First-principles data

* AlN, point defect Se_N, defects of charge -1 at 1×10²⁰ cm⁻³, no scattering by free electrons or holes, mean over crystal directions: PBEsol (partly with r²SCAN force constants) + T-matrix and Boltzmann transport (remark: the same calculation in r2SCAN missed its lab check on dopants that give free carriers; the defect's scattering is probably a little low) lattice thermal conductivity κL at 200 K 143 W/(m K), lattice thermal conductivity κL at 400 K 83.4 W/(m K), lattice thermal conductivity κL at 600 K 62.2 W/(m K)
* anatase-phase TiO2 with 1 Be substituted for Ti and 2 H inserted interstitially in a cell of 8 formula units, most stable configuration found, fully relaxed cell, P1 symmetry, ideal anatase axes with a ≤ b: PBEsol (remark: the same calculation in r2SCAN+rVV10 missed its lab check) wavenumber of the soft transverse optical phonon polarised along a 232 cm-1, frequency of the b-polarised soft phonon 146 cm-1, soft-mode wavenumber along c 277 cm-1, soft-mode fraction of the ionic dielectric constant along a 0.11, soft-mode fraction of the ionic dielectric tensor component ε_ion,bb 0.11, soft-mode fraction of the ionic dielectric tensor component ε_ion,cc 0.18
* α-Pt2Si, (110) surface orientation, [1-11] transport direction, no grain boundaries, purely diffuse surface scattering: r²SCAN + a Boltzmann size-effect model (remark: not checked against measurements; its bulk resistivity comes from a calculation that missed its lab check) thin-film resistivity at 295 K and 5 nm thickness 18.6 uOhm cm, thin-film resistivity at 295 K and 10 nm thickness 11.7 uOhm cm, thin-film resistivity at 295 K and 20 nm thickness 7.86 uOhm cm
* low-density a-InGaZnO4 model with ρ = 5.53 g·cm⁻³, O atom (bonded to 2 Ga and 1 Zn at 1.83 to 2.02 Å), undefected host, quenched structure no. 3: LAK on r²SCAN geometries (remark: such values missed their lab check; a learned potential made the glass) ¹⁷O quadrupolar coupling constant C_Q 3.41 MHz
* orthorhombic HfO2 (#29), calcium hopping between interstitial positions, path: the lowest for long-range travel along one line, charge +2: HSE06 (remark: depends on the cell's size; a rival form or path lies close; not checked against measurements) minimum eigenvalue of ΔPij = Pij(saddle) − ⟨Pij(ground state)⟩, averaged over orientations, P being the elastic dipole tensor (positive for expansion) -10.3 eV, middle eigenvalue of ΔP = P_saddle − ⟨P_ground state⟩, with ⟨ ⟩ the average over orientations (positive for lattice expansion) 5.1 eV, maximum eigenvalue of the elastic dipole difference P_saddle − ⟨Pgs⟩, with ⟨ ⟩ the average over orientations (positive = expansive) 29.4 eV
* reaction TaCp(CO)4(g) + 2 SiH4(g) → TaSi2(s) + 5/2 C2H2(g) + 4 CO(g) + 4 H2(g): optB88-vdW//rev-vdW-DF2 (remark: this method missed its lab check, putting depositions too far uphill) electronic energy of reaction 7.71 eV, reaction free energy ΔG(T = 200 °C, pi = 1 bar for each gas) 2.20 eV, reaction free energy ΔG(T = 300 °C, pi = 1 bar for each gas) 1.17 eV, reaction free energy ΔG(T = 400 °C, pi = 1 bar for each gas) 0.13 eV
* the aqueous equilibrium [Hf(OH)4(H2O)2] + C2F3O2⁻ + H⁺ ⇌ [Hf(C2F3O2)(OH)3(H2O)2] + H2O, ligand, in any protonation state: trifluoroacetate: LC-ωPBE-D3(BJ)/SMD//B3LYP-D4 with no outer waters and a literature proton hydration energy (remark: not checked against measurements, and ωB97M-V/SMD's mean absolute error on binding constants is 8.1 log units) log K value for the reaction at 25 °C 8.9
* clean W(110), full inhibitor layer of diethyl sulfide (bound by Et2S → C2H5S* + C2H5*), 2.7 molecules per nm² in a 1.48 nm² surface cell: r²SCAN+rVV10 workfunction 2.74 eV
* O-covered Ir(111) (0.25 ML, fcc sites, 2×2), reacted Mo(CO)6 (split into C5MoO5 (on Ir and O) and CO (on Ir)), surface coverage 0.98 nm⁻²: r²SCAN on r²SCAN+rVV10 geometries (remark: other products may be lower) work function after adsorption 5.81 eV
* gaseous Co(SiCl3)(CO)2, name: dicarbonyl(trichlorosilyl)cobalt: ωB97M-V without VV10//ωB97X-D3(BJ) (remark: a ground state's spin is unsure) dipole moment 4.61 D
* monoclinic CuZr (#11), r²SCAN geometry, a < b < c setting: PBEsol (remark: the lattice has imaginary phonons at 295 K in one or more functionals) resistivity scaling figure of merit ρλ (constant-λ approximation, from orientation-averaged σ) 15.1 ×10⁻¹⁶ Ω m²
* the reaction RuCl(CO)* → RuCl* + CO* on Ru(0001): optB88-vdW//rev-vdW-DF2 (remark: the same calculation in rev-vdW-DF2 missed its lab check) activation barrier relative to the adsorbed reactant 0.51 eV
* bixbyite In2O3, point defect S_O, charge +1, spin 1/2, about C1 symmetry, nucleus: S with 4 In at 2.36 to 2.81 Å and 1 O at 2.38 Å, part of the defect and with the most spin: HSE06 (remark: this charge is never the stable one; the isotropic part lacks core polarization) ³³S hfcc a_iso 68.7 MHz, anisotropic ³³S hyperfine parameter b (A∥ = a + 2b) 44.0 MHz
* amorphous gallium zinc oxide with an atomic Ga:Zn ratio of 2:1, O atom (bonded to 3 Ga; to 2 Ga without the defect; 2.57 Å from the defect) at interstitial H (charge -1; as a hydroxyl; nearest metals Ga at 2.4 Å, Ga at 2.4 Å, Ga at 2.5 Å, Ga at 2.5 Å and Ga at 2.6 Å): r2SCAN (remark: such values missed their lab check; a learned potential made the glass; metals trap two of the electrons, and in HSE06 such forms are almost never as stable as charge +1; the sign means little, as η is near 1) ¹⁷O quadrupolar coupling constant C_Q 3.36 MHz, EFG asymmetry parameter η 0.96
* GaN, point defect Y_Ga, uncharged defects, mean over crystal directions: PBEsol (partly with r²SCAN force constants) + T-matrix and Boltzmann transport (remark: the same calculation in r2SCAN missed its lab check; from a small supercell, whose images affect the defect strongly) lattice contribution to the thermal conductivity at 300 K with 1 × 10¹⁷ defects per cm³ 224 W/(m K), κph (T = 300 K, n_def = 1 × 10¹⁸ cm⁻³) 221 W/(m K), lattice thermal conductivity κl (300 K, 1e19 defects/cm³) 196 W/(m K), lattice thermal conductivity at 300 K for a defect concentration of 1 × 10²⁰ cm⁻³ 120 W/(m K), lattice part of the thermal conductivity at 300 K with 1 × 10²¹ defects per cm³ 42.8 W/(m K)
* cell of 16 MgO formula units in the NaCl structure with 4 Ba substituting for Mg, single-domain crystal at 0 K modeled by one zero-stress SQS, strain held fixed, space group P1, pseudocubic lattice constants a ≤ b ≤ c: PBEsol (remark: the same calculation in r2SCAN+rVV10 missed its lab check; the rock-salt cell is probably only metastable; the rock-salt cell is partly reconstructed; r2SCAN+rVV10 misses the rise in permittivity seen in real (Be,Mg)O films) smallest principal component of the static permittivity tensor 13.5, intermediate principal static dielectric constant 14.4, largest eigenvalue of the static dielectric tensor 19.2
* Si(100)-(2×1):H,OH with one of each on every dimer and all OH along the same edge of the row, C atom (in C2HF3O2; bonded to 2 O and C, and to Si of the surface) of reacted CF3COOH (inserted into a surface Si-Si bond), surface coverage 0.85 nm⁻²: HSE06 ΔSCF on r²SCAN+rVV10 geometries (remark: not checked against measurements; other products may be lower) BE(C 1s) − BE(C 1s, C bonded to 2 O and C in CF3COOH gas) -4.21 eV
* pristine Ge(100) with tilted dimers in a p(2×2) arrangement, reaction AsH3 → AsH2* + H*, surface cell area 1.28 nm², p = 10 Pa: transition-state theory on rev-vdW-DF2//r²SCAN+rVV10 (remark: this method missed its lab check on sticking probabilities; a lower path may exist) Arrhenius Ea of the reaction from the adsorbed state at 250 °C 0.34 eV, base-10 logarithm of the unimolecular rate constant from the adsorbed state in s⁻¹ at 250 °C 9.0, base-10 logarithm of the reverse rate coefficient in s⁻¹ at 250 °C 3.2, log10 of the forward rate per site in s⁻¹ at 250 °C, ignoring the reverse reaction 3.0
* H interstitial near the Al2O3/GaN(0001) interface, 5.1 Å into amorphous Al2O3 from interface 1, Ga face (0001) of GaN against Al2O3, bonded to 1 O at charge +1 and to 1 Al at charge -1: HSE06 (remark: one site in one model; a metastable level; the H stays a proton, with its electrons on the stack's own atoms; this method missed its lab check; includes rebonding) ΔQ between the relaxed geometries of charge states 0 and -1 9.5 amu^½ Å
* the gas-phase dissociative ionization e⁻ + AlCl3(NMe3) → AlCl2(NMe3) + Cl⁺ + 2 e⁻: PBE0-D3(BJ)//ωB97X-D3(BJ) (remark: not checked against measurements) thermochemical threshold Eth(0 K) 18.24 eV
* beta-N4Si3, B_Si–Hf_Si complex, charge -1, C1 but nearly Cs symmetry, local vibrational mode: the 2nd highest of 3, in a phonon gap: RPBE at r²SCAN's lattice (remark: its lab check passed, but had no case like this) harmonic frequency ω 815 cm-1
* 4H-SiC(0001) surface with each outermost Si atom capped by a single H, reaction Si-H* + MoO2Cl2 → Si-Cl* + MoHO2Cl, surface cell area 0.98 nm², p = 10 Pa: transition-state theory on optB88-vdW//r²SCAN+rVV10 (remark: r2SCAN+rVV10 missed its lab check on sticking probabilities; on the hexagonally stacked one of this polytype's two terraces; with estimated vibrations) base-10 logarithm of the unimolecular rate constant from the adsorbed state in s⁻¹ at 250 °C -3.8
* amorphous SiO2, reaction Si-O + H2 → Si-H + H-O of one molecule with one Si-O bond, at one 1.63 Å bond picked as typical, with the attacked Si bonded to 4 O, and the leaving O to 2 Si at an angle of 142° to the bond, at the transition state: r²SCAN+rVV10 (remark: a learned potential made the glass) magnitude of the imaginary frequency with all other glass atoms fixed 769 cm-1, interatomic distance from the attacked Si center to the leaving-group O 1.83 Å, distance between the attacked Si and the attacking H of the molecule 1.68 Å, H···H distance (attacking atom of the molecule to transferred atom) 1.25 Å, O···H distance (leaving atom to transferred atom) 1.07 Å
* freestanding Hf0.5Zr0.5O2 membrane with (112) faces and 8 cation layers, derived from the tetragonal P42/nmc polymorph, indices in the a, b, c = 3.6, 3.6, 5.2 Å setting, Hf/Zr alternating plane by plane, after adsorption of 1 H2O per side per 37 Å² cell: r²SCAN+rVV10 (remark: not checked against measurements; it may have no barrier to the lower form; only metastable) in-plane surface stress τ in the direction of the 5.06 Å cell vector (positive in tension) -1.84 N/m, surface stress τ transverse to the 5.06 Å unit-cell edge (τ > 0 tensile) 2.69 N/m, surface shear stress magnitude along the 5.06 Å cell vector 0.48 N/m
* gas-phase reaction Sn(OMe)2 → SnH(OMe) + HCHO: ωB97M(2)//PBE0-D3(BJ) (remark: not checked against measurements; the saddle lies below the separated products) one-step enthalpy of the transition state relative to the reactants at 298 K 148.7 kJ/mol
* ring cleavage of surface-bound cyclo[CCCHCHCHCH] to give the open-chain species CCHCHCHCHC* on Mo(110): optB88-vdW//rev-vdW-DF2 (remark: not checked against measurements) reaction energy at infinite separation of the adsorbed species -0.37 eV
* one He atom on free-standing monolayer 1H-MoS2 with one Mo vacancy: RPBE-D3(0) on r²SCAN+rVV10 geometries (remark: r2SCAN+rVV10 missed its lab check on the few such cases measured) adsorption energy E_ads in the physisorbed state (negative when bound) -0.021 eV, intrapore well energy relative to the isolated guest 0.77 eV
* amorphous oxide with a metal composition of In:Ga:Zn = 3:1:2, Zn atom (bonded to 4 O; 3.88 Å from the defect) at an O vacancy (charge 0; the missing O was bonded to 1 In, 1 Ga and 2 Zn; nearest metals In at 1.4 Å, Zn at 1.8 Å, Zn at 2.6 Å, Ga at 3.0 Å and Ga at 3.6 Å): LAK on r²SCAN geometries (remark: such values missed their lab check; a learned potential made the glass) ⁶⁷Zn quadrupolar coupling constant C_Q -14.1 MHz
* Si3Ge (space group P-4m2) in which N replaces 6.25% of the Ge atoms (7.5×10²⁰ cm⁻³), ordered alloy, periodic array of neutral dopants, at the undoped r2SCAN lattice, site symmetry m: r2SCAN (remark: not checked against measurements; another form is close in energy, and other methods may prefer it) mean nearest-neighbour distance of nitrogen 2.173 Å, minimum nearest-neighbour distance of N 1.847 Å, longest N nearest-neighbor bond length 3.149 Å, shift of N away from its nominal lattice site 0.60 Å, mag. moment/dopant 1 μ_B, ⟨dNN⟩ of the replaced atom in the pure host 2.396 Å
* clean Pt(111), inhibitor layer of ethanol (bound by EtOH → C2H5O* + ½ H2), simulation cell cross-section 1.67 nm²: rev-vdW-DF2//r²SCAN+rVV10 (remark: r2SCAN+rVV10 missed its lab check on layers' densities and losses) mean reaction energy of the molecules added between 3.6 and 4.2 per nm² -0.10 eV, mean reaction energy of the molecules added between 4.2 and 4.8 per nm² 0.13 eV
* *CH3C(CH2)NH2 → *CH2C(CH2)NH2 + *H over Cu(111): rev-vdW-DF2 C–H distance in the transition state, breaking bond 1.68 Å, imaginary frequency of the transition state (magnitude, rigid slab) 1046 cm-1, net Bader charge of the adsorbate at the transition state -0.17 e, ΔE_ZPE‡ for the forward reaction -0.19 eV
* an isolated pair of neutral P and Br atoms, lowest electronic state found, head-on collision, by centre-of-mass energy: scalar-relativistic CCSD(T) (remark: not checked against measurements) distance of closest approach at 1 eV 1.711 Å, distance of closest approach at 3 eV 1.638 Å, distance of closest approach at 10 eV 1.484 Å, distance of closest approach at 30 eV 1.280 Å, distance of closest approach at 100 eV 1.001 Å, distance of closest approach at 300 eV 0.736 Å